crystal & symmetry & method & result \\
\hline
tetragonal Mg$_2$Pt$_3$Sc & P4/mmm & vdW-DF-cx & formation enthalpy -0.98 eV atom⁻¹ \\
monoclinic Cd$_3$Cl$_3$Sb & Pm & evGW@r²SCAN & calculated energy band gap 1.57 eV \\